First-principles data

With r²SCAN on r²SCAN+rVV10 geometries, we obtain for a surface Ru atom (bonded to 9 Ru, and to 2 O of the adsorbate; 1.3 Å below the adsorbate-free surface's top heavy atom) beside intact adsorbed RuO4 on Ru(0001), with a quarter layer of O in hcp hollows (2×2) (coverage 0.99 per nm²) (remark: partly dissociated, with a bond stretched by over 18%; at best metastable, as a reacted form is lower) a ground-state partial charge on Ru from Bader analysis of 0.33 e and a final-state partial charge on Ru from Bader analysis, including the charge of the core hole of 0.00 e.